Calculated properties

DFT (r2SCAN) predicts that Sc₃HfGa₄ (space group Pmma, no. 51) has a number of electrons in occupied 3d states per Sc atom of 1.9, an occupied Sc 3d band center relative to the Fermi level of -1.98 eV, a number of electrons in occupied 5d states per Hf atom of 3.2, an occupied Hf 5d band center relative to the Fermi level of -2.23 eV, a number of electrons in occupied 4s states per Ga atom of 1.2 and an occupied Ga 4s band center relative to the Fermi level of -6.85 eV.
DFT (r2SCAN) gives Pa(SO₄)₂F (space group P-3m1, no. 164) a nearest-neighbour S–O distance of 1.43 Å, a nearest-neighbour Pa–O distance of 2.24 Å and a nearest-neighbour Pa–F distance of 2.33 Å.